First-principles data

Q: What does TPSS give for CoAg2 (space group #164) (remark: not the ground state)?
A: The net magnetic moment is 0.57 μB/atom.

Q: What does DFT (r2SCAN) give for a 2D form of CuNiO4 (+1% in-plane biaxial strain)?
A: The net magnetic moment is 0.17 μB/atom.

Q: What does PBE+U give for copper(I) gallium oxide (space group #156)?
A: The net magnetic moment is 0.03 μB/atom.

Task: estimate the DFT (PBEsol) result for Tl2NiSnTe4 (space group #121).
Answer: net magnetic moment 0.07 μB/atom

Task: estimate the DFT (PBEsol) result for a 2D form of VSnS4 (+1% in-plane uniaxial strain perpendicular to the shortest lattice vector).
Answer: net magnetic moment 0.11 μB/atom

Task: estimate the DFT (PBEsol) result for titanite-type MnSi2O5 (AFM stacking of FM (001) layers).
Answer: net magnetic moment 0.00 μB/atom

Task: estimate the WC result for CuNi (space group P4/mmm).
Answer: net magnetic moment 0.24 μB/atom

Task: estimate the DFT (PBE) result for VNiGeSi (space group Pmn21).
Answer: net magnetic moment 0.21 μB/atom

Q: What does DFT (PBEsol) give for La2InFeO6 (space group #148)?
A: The net magnetic moment is 0.50 μB/atom.

Task: estimate the DFT (r2SCAN) result for LiNbV2O8 (space group #59).
Answer: net magnetic moment 0.00 μB/atom

Task: estimate the DFT (PBEsol) result for Hf3VO8 (space group #12) (uniaxial [010] strain of +1%).
Answer: net magnetic moment 0.08 μB/atom

Task: estimate the DFT (PBEsol) result for CuPF4 (space group #65) (at 12 GPa).
Answer: net magnetic moment 0.04 μB/atom

Q: What does SCAN give for KCu3VS4 (space group #215)?
A: The net magnetic moment is 0.11 μB/atom.

Task: estimate the DFT (r2SCAN) result for Cs2RbCoF6 (space group P-1).
Answer: net magnetic moment 0.40 μB/atom

Task: estimate the DFT (PBEsol) result for Mn6GaSn (space group #187).
Answer: net magnetic moment 1.04 μB/atom

Task: estimate the DFT (PBE) result for Pb2CoReO6 (space group #87).
Answer: net magnetic moment 0.21 μB/atom